First-principles data

| Formula | Space group | Functional | Result |
|---|---|---|---|
| intermetallic Fe2Pd9Ag | P4/mmm, No. 123 | r²SCAN | plasma frequency 5.03 eV; RMS Fermi velocity 4.55 ×10⁵ m/s; electrical resistivity times electron MFP 11.7 ×10⁻¹⁶ Ω m²; lowest free-carrier plasma energy 4.75 eV; Drude plasma energy (maximum over directions) 5.16 eV; resistivity × MFP along the best axis 10.4 ×10⁻¹⁶ Ω m² |
| intermetallic Rh2CuBi | Fm-3m, No. 225 | r²SCAN | plasma frequency 4.74 eV; RMS Fermi velocity 4.16 ×10⁵ m/s; electrical resistivity times electron MFP 11.2 ×10⁻¹⁶ Ω m²; spin polarisation of the current 7 % |
| BaCu2Si (barium copper silicide) | Pmmn, No. 59 | r²SCAN | plasma frequency 3.22 eV; RMS Fermi velocity 5.60 ×10⁵ m/s; electrical resistivity times electron MFP 30.0 ×10⁻¹⁶ Ω m²; lowest free-carrier plasma energy 1.86 eV; Drude plasma energy (maximum over directions) 4.07 eV; resistivity × MFP along the best axis 21.1 ×10⁻¹⁶ Ω m² |
| Sr6Pt2N | P21/c | r²SCAN | plasma frequency 1.79 eV; RMS Fermi velocity 2.86 ×10⁵ m/s; electrical resistivity times electron MFP 45.5 ×10⁻¹⁶ Ω m²; lowest free-carrier plasma energy 1.65 eV; Drude plasma energy (maximum over directions) 1.94 eV; resistivity × MFP along the best axis 39.5 ×10⁻¹⁶ Ω m² |
| intermetallic Pt8Al | I4/mmm, No. 139 | r²SCAN | plasma frequency 6.16 eV; RMS Fermi velocity 4.57 ×10⁵ m/s; electrical resistivity times electron MFP 6.75 ×10⁻¹⁶ Ω m²; lowest free-carrier plasma energy 5.90 eV; Drude plasma energy (maximum over directions) 6.65 eV; resistivity × MFP along the best axis 6.03 ×10⁻¹⁶ Ω m² |
| intermetallic YAu4Bi | P6/mmm, No. 191 | r²SCAN | plasma frequency 6.16 eV; RMS Fermi velocity 8.76 ×10⁵ m/s; electrical resistivity times electron MFP 12.0 ×10⁻¹⁶ Ω m²; lowest free-carrier plasma energy 5.32 eV; Drude plasma energy (maximum over directions) 6.54 eV; resistivity × MFP along the best axis 11.0 ×10⁻¹⁶ Ω m² |
| CaC18 (calcium carbide) | P-62m, No. 189 | r2SCAN+rVV10 | plasma frequency 4.38 eV; RMS Fermi velocity 7.29 ×10⁵ m/s; electrical resistivity times electron MFP 19.1 ×10⁻¹⁶ Ω m²; lowest free-carrier plasma energy 0.27 eV; Drude plasma energy (maximum over directions) 5.36 eV; resistivity × MFP along the best axis 12.8 ×10⁻¹⁶ Ω m² |
| intermetallic CoPtZn2 | Fm-3m, No. 225 | r²SCAN | plasma frequency 5.45 eV; RMS Fermi velocity 7.55 ×10⁵ m/s; electrical resistivity times electron MFP 12.9 ×10⁻¹⁶ Ω m² |
| intermetallic Sc5In | Cm, No. 8 | r²SCAN | plasma frequency 1.43 eV; RMS Fermi velocity 1.73 ×10⁵ m/s; electrical resistivity times electron MFP 45.7 ×10⁻¹⁶ Ω m²; lowest free-carrier plasma energy 0.85 eV; Drude plasma energy (maximum over directions) 2.13 eV; resistivity × MFP along the best axis 22.5 ×10⁻¹⁶ Ω m² |
| La2Ir4Ge3P | P-4m2, No. 115 | r²SCAN | plasma frequency 3.30 eV; RMS Fermi velocity 4.62 ×10⁵ m/s; electrical resistivity times electron MFP 21.6 ×10⁻¹⁶ Ω m²; lowest free-carrier plasma energy 1.66 eV; Drude plasma energy (maximum over directions) 3.87 eV; resistivity × MFP along the best axis 15.8 ×10⁻¹⁶ Ω m² |
| intermetallic La5Al5Sn | P-6m2, No. 187 | r²SCAN | plasma frequency 2.12 eV; RMS Fermi velocity 2.43 ×10⁵ m/s; electrical resistivity times electron MFP 29.7 ×10⁻¹⁶ Ω m²; lowest free-carrier plasma energy 1.95 eV; Drude plasma energy (maximum over directions) 2.20 eV; resistivity × MFP along the best axis 28.8 ×10⁻¹⁶ Ω m² |
| intermetallic ScHf3 | Pmm2, No. 25 | r²SCAN | plasma frequency 3.19 eV; RMS Fermi velocity 3.74 ×10⁵ m/s; electrical resistivity times electron MFP 18.8 ×10⁻¹⁶ Ω m²; lowest free-carrier plasma energy 2.44 eV; Drude plasma energy (maximum over directions) 3.63 eV; resistivity × MFP along the best axis 14.6 ×10⁻¹⁶ Ω m² |
| intermetallic NpIn7 | Fm-3m, No. 225 | r²SCAN | plasma frequency 5.02 eV; RMS Fermi velocity 7.01 ×10⁵ m/s; electrical resistivity times electron MFP 15.2 ×10⁻¹⁶ Ω m² |
| NdPdSb (neodymium palladium antimonide) | P63/mmc, No. 194 | r²SCAN | plasma frequency 1.78 eV; RMS Fermi velocity 2.71 ×10⁵ m/s; electrical resistivity times electron MFP 61.6 ×10⁻¹⁶ Ω m²; lowest free-carrier plasma energy 1.19 eV; Drude plasma energy (maximum over directions) 2.01 eV; resistivity × MFP along the best axis 53.0 ×10⁻¹⁶ Ω m² |
| intermetallic Sc3IrGa5 | Amm2, No. 38 | r²SCAN | plasma frequency 2.56 eV; RMS Fermi velocity 3.69 ×10⁵ m/s; electrical resistivity times electron MFP 29.7 ×10⁻¹⁶ Ω m²; lowest free-carrier plasma energy 1.69 eV; Drude plasma energy (maximum over directions) 3.52 eV; resistivity × MFP along the best axis 17.5 ×10⁻¹⁶ Ω m² |
| ScCo4Al8 | I4/mmm | r²SCAN | plasma frequency 2.87 eV; RMS Fermi velocity 2.87 ×10⁵ m/s; electrical resistivity times electron MFP 18.7 ×10⁻¹⁶ Ω m²; lowest free-carrier plasma energy 2.67 eV; Drude plasma energy (maximum over directions) 2.97 eV; resistivity × MFP along the best axis 18.0 ×10⁻¹⁶ Ω m² |
| PrSi2 (praseodymium silicide) | I41/amd, No. 141 | r²SCAN | plasma frequency 5.46 eV; RMS Fermi velocity 7.31 ×10⁵ m/s; electrical resistivity times electron MFP 13.0 ×10⁻¹⁶ Ω m²; lowest free-carrier plasma energy 5.20 eV; Drude plasma energy (maximum over directions) 5.59 eV; resistivity × MFP along the best axis 12.5 ×10⁻¹⁶ Ω m² |
| MnSbSe4 | P2/m, No. 10 | r2SCAN+rVV10 | plasma frequency 2.63 eV; RMS Fermi velocity 4.18 ×10⁵ m/s; electrical resistivity times electron MFP 32.6 ×10⁻¹⁶ Ω m²; lowest free-carrier plasma energy 1.98 eV; Drude plasma energy (maximum over directions) 3.34 eV; resistivity × MFP along the best axis 22.2 ×10⁻¹⁶ Ω m² |
| Zr2Ag | I4/mmm | r²SCAN | plasma frequency 3.86 eV; RMS Fermi velocity 4.83 ×10⁵ m/s; electrical resistivity times electron MFP 17.0 ×10⁻¹⁶ Ω m²; lowest free-carrier plasma energy 3.72 eV; Drude plasma energy (maximum over directions) 4.12 eV; resistivity × MFP along the best axis 15.7 ×10⁻¹⁶ Ω m² |
| intermetallic HfZrFeRu | F-43m, No. 216 | r²SCAN | plasma frequency 3.83 eV; RMS Fermi velocity 5.18 ×10⁵ m/s; electrical resistivity times electron MFP 18.7 ×10⁻¹⁶ Ω m² |
| intermetallic RhHg2 | P4/mmm, No. 123 | r²SCAN | plasma frequency 5.34 eV; RMS Fermi velocity 8.80 ×10⁵ m/s; electrical resistivity times electron MFP 15.5 ×10⁻¹⁶ Ω m²; lowest free-carrier plasma energy 4.74 eV; Drude plasma energy (maximum over directions) 5.62 eV; resistivity × MFP along the best axis 14.3 ×10⁻¹⁶ Ω m² |
| intermetallic Pd2Cu3Au | Cmmm, No. 65 | r²SCAN | plasma frequency 5.92 eV; RMS Fermi velocity 8.62 ×10⁵ m/s; electrical resistivity times electron MFP 12.6 ×10⁻¹⁶ Ω m²; lowest free-carrier plasma energy 5.85 eV; Drude plasma energy (maximum over directions) 6.05 eV; resistivity × MFP along the best axis 12.2 ×10⁻¹⁶ Ω m² |
| intermetallic Sr2Ag17 | R-3m, No. 166 | r²SCAN | plasma frequency 4.88 eV; RMS Fermi velocity 8.15 ×10⁵ m/s; electrical resistivity times electron MFP 17.9 ×10⁻¹⁶ Ω m²; lowest free-carrier plasma energy 4.69 eV; Drude plasma energy (maximum over directions) 5.24 eV; resistivity × MFP along the best axis 16.6 ×10⁻¹⁶ Ω m² |
| AmHg2Cd | Fm-3m | r²SCAN | plasma frequency 3.51 eV; RMS Fermi velocity 4.99 ×10⁵ m/s; electrical resistivity times electron MFP 21.5 ×10⁻¹⁶ Ω m² |